First-principles data

WC gives RbCaH2F (P4/mmm, No. 123) a harmonic average of the effective mass of holes over crystal directions of 0.818 m0. HSE06 gives orthorhombic BeSiN2 (Pna2_1, No. 33) (under biaxial strain of -0.8% in the (001) plane) a computed band gap of 6.5 eV. r2SCAN gives GaAl2AsSb2 (P3m1, No. 156) a length of lattice vector a of 4.235 angstrom, a c lattice constant of 20.95 angstrom, a ρ_calc of 4.514 g/cm^3 and a mean distance to the closest neighbouring atom of 2.570 angstrom. HSE06 gives the platinum silicide PtSi2 (Fm-3m, No. 225) (remark: doubtful) an avg. Fermi velocity vF of 7.891 10⁵ m/s. HISS gives YTa2Ru3 (P4/mmm) a computed band gap of 0.0 eV. r2SCAN predicts that the Au-In-Pd compound AuInPd2 (P4mm, No. 99) (remark: doubtful) has an avg. Fermi velocity vF of 7.817 10⁵ m/s. PBEsol gives the barium bismuth selenide BaBiSe3 (C2/m, No. 12) an E_f of -1.0 eV atom⁻¹. HSEsol predicts that the nickel sulfide NiS2 (Pa-3, No. 205) (in the AgS2 lattice) has a largest atomic spin magnetic moment of 1.606 μB. In the lab, unstrained NiS2 (phase not stated) shows an ordered moment of 1.17 μB (for Ni, composite of two coexisting orderings, below weak-ferromagnetic Curie point, non-unique structure model, neutron diffraction). PBEsol predicts that the W-Rh compound W3Rh5 (Amm2, No. 38) (at 3 GPa) has an atomic volume of 14 Å³/atom. r2SCAN gives the Sr-Ca-Pt-Au compound SrCaPtAu (F-43m, No. 216) a density of states within about 0.2 eV of the Fermi energy of 0.485 states/eV per atom, an avg. Fermi velocity vF of 6.877 10⁵ m/s, an unscreened plasma energy averaged over polarisation directions of 5.555 eV and a mean ρ0 × λ over crystal directions of 13.08 10⁻¹⁶ Ω m². HSE06 gives the Hf-Ti-Mo-Zn compound HfTiMoZn (F-43m, No. 216) a computed band gap of 0.0 eV. HSE06 gives InBP2 (R3m) (+1.2% uniaxial strain along [1-100]) a computed band gap of 0.6 eV.